DFT results

Ca6TiO8 (Fm-3m) by G0W0@r²SCAN → calculated least direct gap by G0W0 with spin-orbit coupling 6.07 eV, calculated excess of the least direct gap over the band gap by G0W0 with spin-orbit coupling 0.00 eV
Be2Pb2AsP3 (C2) by G0W0@r²SCAN (with r²SCAN's spin-orbit coupling added) → calculated least direct gap by G0W0 with spin-orbit coupling 0.78 eV, calculated excess of the least direct gap over the band gap by G0W0 with spin-orbit coupling 0.17 eV